CsPdP2O7 (No. 5) by r2SCAN => electron effective mass along b 3.4 m0, conduction-band effective mass along a 4.4 m0
LiNiO2 (No. 14) by r2SCAN+U => electron effective mass along b 3.6 m0, effective electron mass at 14° to the c direction 3.9 m0, m_e* at 14° from the (100) plane normal 5.5 m0
Ba3MgGe2O8 (No. 147) by r2SCAN => electron effective mass in the ab plane 0.41 m0, electron effective mass along the c axis 0.42 m0
GeRuTe (No. 14) by r2SCAN => effective electron mass at 12° to the c direction 0.60 m0, m_e* at 12° from the (100) plane normal 0.65 m0, electron effective mass along b 1.8 m0
C20H10O4 (No. 2) by r2SCAN+rVV10 => effective mass m_n* for electrons 7° away from [1−10] 2.7 m0, effective mass m_n* for electrons 6° away from [110] 11 m0, m_e* (6° from c*) 32 m0
C5H13N3O4S (No. 2) by r2SCAN+rVV10 => m_e* (2° from [100]) 1.8 m0, effective mass of electrons (14° from the normal to the a–c plane) 18 m0
AgMoF6 (No. 2) by r2SCAN+U => m_e* at 5° from b 5.4 m0, effective mass m_n* for electrons 24° away from [10−1] 12 m0, m_e* at 10° from the (100) plane normal 26 m0
C12H10Ho2O16 (No. 2) by r2SCAN+rVV10 => effective mass m_n* for electrons 7° away from [10−1] 3.0 m0, effective mass m_n* for electrons 18° away from [101] 8.5 m0, effective mass of electrons (7° from the normal to the a–c plane) 21 m0
WO3 (No. 129) by r2SCAN => electron effective mass in the ab plane 0.19 m0 [experiment: WO3 (P21/c): electron mass = 0.9 m_e (298 K, approximate value)]
NaOH (No. 57) by r2SCAN => electron effective mass along b 0.45 m0, electron effective mass along the c axis 0.47 m0, conduction-band effective mass along a 0.47 m0
NaScAs2O7 (No. 5) by r2SCAN => effective mass m_n* for electrons 4° away from [10−1] 0.46 m0, effective mass m_n* for electrons 17° away from [101] 0.58 m0, electron effective mass along b 0.75 m0
GaAsO4 (No. 63) by r2SCAN => conduction-band effective mass along a 0.28 m0, electron effective mass along b 0.34 m0, electron effective mass along the c axis 0.38 m0